crystal; space group; case; functional; work function φ [eV]
TmNi4Au; F-43m; (111) surface, ending in Au over Ni; r2SCAN; 4.88